When CrNiRhIr (Pmm2) is calculated with DFT (r2SCAN), the field gradient Vzz (Cr) is -2.08 ×10²¹ V/m², the field gradient's asymmetry (Cr) is 0.26, the quadrupole coupling size (Cr) is 7.53 MHz, the highest NQR line (Cr) is 3.81 MHz, the field gradient Vzz (Ni) is 2.62 ×10²¹ V/m² and the field gradient's asymmetry (Ni) is 0.19.

We ran DFT (r2SCAN) on LaMo2SbO9 (No. 15) and found that its bulk modulus is 42 GPa.